Task: estimate the DFT-r2SCAN result for Ba<sub>3</sub>RhZn<sub>3</sub> [C2/m].
Answer: states at the Fermi level 0.56 per eV per atom

Task: estimate the DFT-r2SCAN result for SrCoIrB<sub>2</sub> [I-4m2].
Answer: states at the Fermi level 0.17 per eV per atom

Task: estimate the DFT-r2SCAN result for Y<sub>2</sub>Al [Cmcm].
Answer: states at the Fermi level 0.80 per eV per atom

Q: What does r2SCAN+rVV10 give for InW<sub>3</sub>Te<sub>3</sub> [P6<sub>3</sub>/m]?
A: The states at the Fermi level is 0.063 per eV per atom.